| Crystal | System | Functional | Remark | Isotropic ¹¹⁹Sn hyperfine coupling a [MHz] | Axial ¹¹⁹Sn hyperfine coupling b (A∥ = a + 2b) [MHz] |
|---|---|---|---|---|---|
| rutile SnO2 | N–N defect pair (N(O)–N(O)), charge +1, spin 1/2, about C1 symmetry, nucleus: Sn with 4 O at 1.96 to 2.08 Å and 2 N at 2.09 to 2.14 Å, 2.09 Å from the atom with the most spin | r2SCAN on HSE06 geometries | this charge is never the stable one; the isotropic part lacks core polarization | 353 | -13.4 |